DFT results

Compound	Symmetry	Case	Method	Result
cubic magnesium gallium nitride Mg6Ga2N	No. 225	-	PBEsol	DOS within ~0.2 eV of EF 0.437 states/eV per atom
cubic Ti3Sn intermetallic	No. 221	+0.5% strain applied along the [111] axis	HSE06	DOS within ~0.2 eV of EF 0.841 states/eV per atom; strain energy per atom 0.358 meV atom⁻¹; uniaxial stress σ (positive in tension) 1.215 GPa
tetragonal magnesium yttrium zirconium carbide MgYZr2C	No. 123	-	r2SCAN	DOS within ~0.2 eV of EF 0.575 states/eV per atom; unscreened plasma energy averaged over polarisation directions 3.261 eV; in-plane Drude plasma frequency 3.297 eV; free-carrier plasma energy in the c direction 3.187 eV; orientation-averaged ρλ product 19.04 10⁻¹⁶ Ω m²; basal-plane ρλ 18.65 10⁻¹⁶ Ω m²
orthorhombic NbNi2 intermetallic	No. 71	+3.6% (001) biaxial strain	r2SCAN	DOS within ~0.2 eV of EF 0.697 states/eV per atom; ⟨vF⟩ 3.610 10⁵ m/s; strain energy per atom 34.49 meV atom⁻¹; average in-plane normal stress (+ tensile, − compressive) 11.42 GPa